At the r2SCAN0 level, Pd$_8$BrF$_{15}$ (R3) shows a ΔH$_f$ of -1.56 eV/atom. At the HSEsol level, Pb$_7$PdAl$_{16}$Se$_{16}$S$_{16}$ (P2) shows a ΔH$_f$ of -0.97 eV/atom. According to r²SCAN, LiNi12In28 (Pm-3m) has a ΔH$_f$ of -0.17 eV/atom. At the HSE06 level, Ga$_3$Al$_4$SbAs$_6$ (Imm2) shows a ΔH$_f$ of -0.50 eV/atom. According to r2SCAN+rVV10, Ag$_2$W$_5$S$_{12}$ (P2) has a ΔH$_f$ of -0.67 eV/atom. At the r2SCAN+rVV10 level, Ca2As (I4/mmm) shows a ΔH$_f$ of -1.13 eV/atom. At the HSE06+D3 level, LuBiO$_4$ (Pbcm) shows a ΔH$_f$ of -2.08 eV/atom. At the r²SCAN level, SmYO2Br2 (Pmma) shows a ΔH$_f$ of -3.22 eV/atom. At the r²SCAN level, TlSnSbO6 (P312) shows a ΔH$_f$ of -1.42 eV/atom. At the r²SCAN level, Ni$_3$Rh$_2$ (Immm) shows a ΔH$_f$ of 0.02 eV/atom. At the r2SCAN+U level, barium nickel vanadate (R$\bar{3}$) shows a ΔH$_f$ of -2.31 eV/atom. According to r2SCANh, Sr$_{16}$Bi$_8$Sc$_6$InRhO$_{48}$ (P$\bar{1}$) has a ΔH$_f$ of -2.51 eV/atom. According to r²SCAN, Li3Mn3O8 (Pmna) has a ΔH$_f$ of -2.06 eV/atom. According to r²SCAN, ScTiFe$_4$Ge$_2$ (P4/mmm) has a ΔH$_f$ of -0.14 eV/atom. At the r²SCAN level, ScZrC (Imma) shows a ΔH$_f$ of -0.64 eV/atom. At the HSE06 level, LiV$_6$O$_7$ (R$\bar{3}$) shows a ΔH$_f$ of -2.50 eV/atom.